Simulation summary

Within DFT (r2SCAN), palladium telluride (Pd3Te) (I-4) is found to have a ρλ along the worst axis of 46.7 ×10⁻¹⁶ Ω m².
barium bismuth antimonide (BaBi3Sb) (P-1) was studied in r²SCAN+rVV10, where its ρλ along the worst axis equals 61.8 ×10⁻¹⁶ Ω m².